Computed values

## cubic Ti2MoPt in Fm-3m, No. 225
r2SCAN results
Ti 3d orbital occupancy per atom: 2.8
Ti 3d-band center vs. E_F (occupied states): -2.36 eV
Mo 4d orbital occupancy per atom: 5.6
Mo 4d-band center vs. E_F (occupied states): -1.95 eV
Pt 5d orbital occupancy per atom: 8.8
Pt 5d-band center vs. E_F (occupied states): -4.77 eV

## trigonal RbCeMgBr6 in P-31c, No. 163
r2SCAN+U results
magnetic moment: 0.11 μB per atom